Task: estimate the DFT (r2SCAN) result for YPdGa2Al (space group #119).
Answer: electric field gradient (EFG) V_zz at yttrium nuclei 3.02 ×10²¹ V/m², yttrium electric field gradient (EFG) asymmetry parameter 0.00, electric field gradient (EFG) V_zz at palladium nuclei -2.32 ×10²¹ V/m², palladium electric field gradient (EFG) asymmetry parameter 0.00, magnitude of C_Q(Pd) 37.1 MHz and highest ν_NQR(Pd) 11.1 MHz

Q: What does DFT (r2SCAN) give for MgHfTi (space group #129)?
A: The electric field gradient (EFG) V_zz at magnesium nuclei is -1.03 ×10²¹ V/m², the magnesium electric field gradient (EFG) asymmetry parameter is 0.00, the magnitude of C_Q(Mg) is 4.94 MHz, the highest ν_NQR(Mg) is 1.48 MHz, the electric field gradient (EFG) V_zz at hafnium nuclei is 1.49 ×10²¹ V/m² and the hafnium electric field gradient (EFG) asymmetry parameter is 0.00.

Task: estimate the r²SCAN+rVV10 result for BaPb2MnSe4 (space group #63).
Answer: electric field gradient (EFG) V_zz at manganese nuclei -0.38 ×10²¹ V/m², manganese electric field gradient (EFG) asymmetry parameter 0.17, magnitude of C_Q(Mn) 3.06 MHz and highest ν_NQR(Mn) 0.911 MHz

Task: estimate the DFT (r2SCAN) result for Sr6Ca2La (space group P-1).
Answer: electric field gradient (EFG) V_zz at lanthanum nuclei 1.29 ×10²¹ V/m², lanthanum electric field gradient (EFG) asymmetry parameter 0.79, magnitude of C_Q(La) 6.43 MHz and highest ν_NQR(La) 1.29 MHz

Task: estimate the r²SCAN+rVV10 result for AgGa2Se4 (space group #82).
Answer: electric field gradient (EFG) V_zz at silver nuclei 2.05 ×10²¹ V/m², silver electric field gradient (EFG) asymmetry parameter 0.00, electric field gradient (EFG) V_zz at selenium nuclei -12.6 ×10²¹ V/m² and selenium electric field gradient (EFG) asymmetry parameter 0.99

Q: What does DFT (r2SCAN) give for CaAu6In2 (space group #12)?
A: The electric field gradient (EFG) V_zz at calcium nuclei is -1.75 ×10²¹ V/m², the calcium electric field gradient (EFG) asymmetry parameter is 0.57, the magnitude of C_Q(Ca) is 1.72 MHz, the highest ν_NQR(Ca) is 0.357 MHz, the electric field gradient (EFG) V_zz at indium nuclei is 6.67 ×10²¹ V/m² and the indium electric field gradient (EFG) asymmetry parameter is 0.82.

Q: What does r²SCAN+rVV10 give for TlGeVTe3 (space group #11)?
A: The electric field gradient (EFG) V_zz at thallium nuclei is -8.37 ×10²¹ V/m², the thallium electric field gradient (EFG) asymmetry parameter is 0.50, the electric field gradient (EFG) V_zz at germanium nuclei is -6.58 ×10²¹ V/m², the germanium electric field gradient (EFG) asymmetry parameter is 0.05, the magnitude of C_Q(Ge) is 31.2 MHz and the highest ν_NQR(Ge) is 5.20 MHz.

Task: estimate the DFT (r2SCAN) result for ZrCuAg (space group #187).
Answer: electric field gradient (EFG) V_zz at zirconium nuclei 6.62 ×10²¹ V/m², zirconium electric field gradient (EFG) asymmetry parameter 0.00, magnitude of C_Q(Zr) 28.2 MHz, highest ν_NQR(Zr) 8.45 MHz, electric field gradient (EFG) V_zz at copper nuclei 4.18 ×10²¹ V/m² and copper electric field gradient (EFG) asymmetry parameter 0.00

Task: estimate the DFT (r2SCAN) result for MgFeRh2 (space group #123).
Answer: electric field gradient (EFG) V_zz at rhodium nuclei -0.45 ×10²¹ V/m² and rhodium electric field gradient (EFG) asymmetry parameter 0.00

Q: What does DFT (r2SCAN) give for Ni8SiAs2 (space group #12)?
A: The electric field gradient (EFG) V_zz at silicon nuclei is 2.86 ×10²¹ V/m², the silicon electric field gradient (EFG) asymmetry parameter is 0.84, the electric field gradient (EFG) V_zz at arsenic nuclei is 3.22 ×10²¹ V/m², the arsenic electric field gradient (EFG) asymmetry parameter is 0.45, the magnitude of C_Q(As) is 24.2 MHz and the highest ν_NQR(As) is 12.5 MHz.

Task: estimate the DFT (r2SCAN) result for K3NaP2O6F2 (space group #164).
Answer: electric field gradient (EFG) V_zz at oxygen nuclei 7.65 ×10²¹ V/m², oxygen electric field gradient (EFG) asymmetry parameter 0.30, magnitude of C_Q(O) 4.74 MHz, highest ν_NQR(O) 1.40 MHz, electric field gradient (EFG) V_zz at fluorine nuclei 15.7 ×10²¹ V/m² and fluorine electric field gradient (EFG) asymmetry parameter 0.00

Task: estimate the DFT (r2SCAN) result for HfMoSi (space group Pnma).
Answer: electric field gradient (EFG) V_zz at hafnium nuclei 7.29 ×10²¹ V/m², hafnium electric field gradient (EFG) asymmetry parameter 0.26, magnitude of C_Q(Hf) 594 MHz, highest ν_NQR(Hf) 126 MHz, electric field gradient (EFG) V_zz at molybdenum nuclei -6.38 ×10²¹ V/m² and molybdenum electric field gradient (EFG) asymmetry parameter 0.97

Q: What does r²SCAN+rVV10 give for LaFe (space group #166)?
A: The electric field gradient (EFG) V_zz at lanthanum nuclei is 9.60 ×10²¹ V/m², the lanthanum electric field gradient (EFG) asymmetry parameter is 0.00, the magnitude of C_Q(La) is 47.8 MHz, the highest ν_NQR(La) is 10.2 MHz, the electric field gradient (EFG) V_zz at iron nuclei is 6.68 ×10²¹ V/m² and the iron electric field gradient (EFG) asymmetry parameter is 0.00.

Task: estimate the DFT (r2SCAN) result for Zr2Mo3Si4 (space group P21/c).
Answer: electric field gradient (EFG) V_zz at zirconium nuclei -1.12 ×10²¹ V/m², zirconium electric field gradient (EFG) asymmetry parameter 0.58, magnitude of C_Q(Zr) 4.79 MHz and highest ν_NQR(Zr) 1.36 MHz

Q: What does r²SCAN+U give for RaCoTeO6 (space group #5)?
A: The electric field gradient (EFG) V_zz at radium nuclei is -41.1 ×10²¹ V/m², the radium electric field gradient (EFG) asymmetry parameter is 0.04, the electric field gradient (EFG) V_zz at cobalt nuclei is -13.2 ×10²¹ V/m², the cobalt electric field gradient (EFG) asymmetry parameter is 0.54, the magnitude of C_Q(Co) is 134 MHz and the highest ν_NQR(Co) is 27.9 MHz.

Q: What does DFT (r2SCAN) give for SrPt2Zn2 (space group #139)?
A: The electric field gradient (EFG) V_zz at strontium nuclei is 4.95 ×10²¹ V/m², the strontium electric field gradient (EFG) asymmetry parameter is 0.00, the magnitude of C_Q(Sr) is 36.5 MHz, the highest ν_NQR(Sr) is 6.08 MHz, the electric field gradient (EFG) V_zz at zinc nuclei is 1.30 ×10²¹ V/m² and the zinc electric field gradient (EFG) asymmetry parameter is 0.00.